{"compound": "Sr2ScNbO6", "space_group": "C2/m", "system": "electrons", "method": "r²SCAN + SOC", "thermopower at 600 K for a doping level of 1e+18 cm⁻³ [uV/K]": -701, "thermopower at 600 K for a doping level of 1e+19 cm⁻³ [uV/K]": -504, "thermopower at 600 K for a doping level of 1e+20 cm⁻³ [uV/K]": -313, "thermopower at 600 K for a doping level of 1e+21 cm⁻³ [uV/K]": -147}
{"compound": "monoclinic lanthanum monosilicate", "system": "holes", "method": "HSE06 + SOC", "thermopower at 600 K for a doping level of 1e+18 cm⁻³ [uV/K]": 700, "thermopower at 600 K for a doping level of 1e+19 cm⁻³ [uV/K]": 501, "thermopower at 600 K for a doping level of 1e+20 cm⁻³ [uV/K]": 305, "thermopower at 600 K for a doping level of 1e+21 cm⁻³ [uV/K]": 123}
{"compound": "ordered Cd₀.₂₅Zn₀.₇₅S", "space_group": "P4̄3m, #215", "system": "conduction-band electrons", "method": "r²SCAN + SOC", "thermopower at 600 K for a doping level of 1e+18 cm⁻³ [uV/K]": -372, "thermopower at 600 K for a doping level of 1e+19 cm⁻³ [uV/K]": -185, "thermopower at 600 K for a doping level of 1e+20 cm⁻³ [uV/K]": -59}
{"compound": "K₂Zr(BO₃)₂", "space_group": "R3̄m, #166", "system": "conduction-band electrons", "method": "r²SCAN + SOC", "thermopower at 600 K for a doping level of 1e+18 cm⁻³ [uV/K]": -607, "thermopower at 600 K for a doping level of 1e+19 cm⁻³ [uV/K]": -409, "thermopower at 600 K for a doping level of 1e+20 cm⁻³ [uV/K]": -219, "thermopower at 600 K for a doping level of 1e+21 cm⁻³ [uV/K]": -75}